Simulation summary

At the ωB97M-V//PBE0-D3(BJ) level, the gas-phase reaction BH2(iPr) → BH + C3H8 (remark: not checked against measurements) shows a reaction enthalpy at 298 K of 350.4 kJ/mol, a Gibbs energy of reaction at 298 K and 1 bar of 311 kJ/mol, a Gibbs energy of reaction at 500 K and 1 bar of 284 kJ/mol and a Gibbs energy of reaction at 700 K and 1 bar of 258 kJ/mol. At the CCSD(T)//ωB97X-D3(BJ) level, H + BBr3 → HBr + BBr2 (abstraction, gas phase) shows a reaction enthalpy at 298 K of 48.3 kJ/mol. At the ωB97M-V//PBE0-D3(BJ) level, the gas-phase reaction PhEt → cyclo[C(CHCH3)CHCHCHCHCH] + H (PhEt: ethylbenzene) (remark: not checked against measurements) shows a reaction enthalpy at 298 K of 365.8 kJ/mol. At the PW6B95-D3(BJ)//ωB97X-D3(BJ) level, the gas-phase formation of Al(CH3)Cl2 and SiCl3CH3 from Al(CH3)2Cl and SiCl4 via ligand exchange (remark: not checked against measurements) shows a reaction enthalpy at 298 K of -86.2 kJ/mol. According to optB88-vdW//PBE0-D3(BJ), the gas-phase reaction Ti(C6H6)2 → Ti(C6H6) + C6H6 (remark: not checked against measurements; a ground state's spin is unsure) has a reaction enthalpy at 298 K of 318.4 kJ/mol. At the PW6B95-D3(BJ)//ωB97X-D3(BJ) level, the gas-phase formation of SiHCl3 and Al(CH3)2Cl from SiCl4 and AlH(CH3)2 via ligand exchange (remark: not checked against measurements) shows a reaction enthalpy at 298 K of -86.1 kJ/mol. According to ωB97M-V//PBE0-D3(BJ), the gas-phase reaction Ti(NHtBu)(OMe)3 → Ti(NH2)(OMe)3 + Me2C=CH2 (remark: not checked against measurements) has a reaction enthalpy at 298 K of 70.9 kJ/mol, a Gibbs energy of reaction at 298 K and 1 bar of 15 kJ/mol, a Gibbs energy of reaction at 500 K and 1 bar of -25 kJ/mol and a Gibbs energy of reaction at 700 K and 1 bar of -65 kJ/mol. According to PBE0-D3(BJ)//ωB97X-D3(BJ), H + WF6 → HF + WF5 (abstraction, gas phase) (remark: the same calculation in ωB97M-V missed its lab check on transition metals' reaction enthalpies; strong spin-orbit coupling is left out) has a reaction enthalpy at 298 K of -59.7 kJ/mol. According to r2SCAN-D4//PBE0-D3(BJ), the gas-phase reaction Zn(C2H5)(hfac) → Zn(hfac) + C2H5 (hfac: hexafluoroacetylacetonate) (remark: not checked against measurements) has a reaction enthalpy at 298 K of 261.8 kJ/mol. According to PW6B95-D3(BJ)//ωB97X-D3(BJ), the gas-phase formation of BCl(CH3)2 and SiH2ClCH3 from B(CH3)3 and SiH2Cl2 via ligand exchange (remark: not checked against measurements) has a reaction enthalpy at 298 K of -10.9 kJ/mol. According to PBE0-D3(BJ)//ωB97X-D3(BJ), the homogeneous gas-phase protolytic reaction between BCl3 and N2H4 producing BCl2NHNH2 and HCl has a reaction enthalpy at 298 K of -61.9 kJ/mol. At the ωB97M-V//ωB97X-D3(BJ) level, the gas-phase ligand-exchange pathway from Ir(acac)(CO)2 + SiH2Cl2 to IrCl(CO)2 + SiH2ClOC(CH3)(CHC(CH3)(O)) (acac: acetylacetonate) (remark: not checked against measurements) shows a reaction enthalpy at 298 K of 100.3 kJ/mol, a Gibbs energy of reaction at 100 °C and 1 bar of 86.4 kJ/mol, a Gibbs energy of reaction at 200 °C and 1 bar of 82.7 kJ/mol, a Gibbs energy of reaction at 300 °C and 1 bar of 79.1 kJ/mol and a Gibbs energy of reaction at 400 °C and 1 bar of 75.4 kJ/mol. According to ωB97M-V//PBE0-D3(BJ), the gas-phase reaction AlMe2(OtBu) → AlMe2(OH) + Me2C=CH2 (remark: not checked against measurements) has a reaction enthalpy at 298 K of 58.7 kJ/mol, a Gibbs energy of reaction at 298 K and 1 bar of 5 kJ/mol, a Gibbs energy of reaction at 500 K and 1 bar of -33 kJ/mol and a Gibbs energy of reaction at 700 K and 1 bar of -72 kJ/mol. According to ωB97M-V//PBE0-D3(BJ), the gas-phase reaction Sr(C5Me5)2 + HF → Sr(C5Me5)F + C5Me5H (remark: not checked against measurements) has a reaction enthalpy at 298 K of -25.4 kJ/mol, a Gibbs energy of reaction at 298 K and 1 bar of -35 kJ/mol, a Gibbs energy of reaction at 500 K and 1 bar of -44 kJ/mol and a Gibbs energy of reaction at 700 K and 1 bar of -53 kJ/mol. At the rev-vdW-DF2//PBE0-D3(BJ) level, the gas-phase reaction Al(EtCp)I2 → AlHI2 + cyclo[C(CHCH3)CHCHCHCH] (remark: not checked against measurements) shows a reaction enthalpy at 298 K of 165.0 kJ/mol. According to PW6B95-D3(BJ)//ωB97X-D3(BJ), the gas-phase abstraction Ru(chd)(CO)3 + Cl → Ru(cyclo[CH2CHCHCHCHCH])(CO)3 + HCl (chd: 1,3-cyclohexadiene) (remark: the same calculation in ωB97M-V missed its lab check on transition metals' reaction enthalpies) has a reaction enthalpy at 298 K of -73.8 kJ/mol.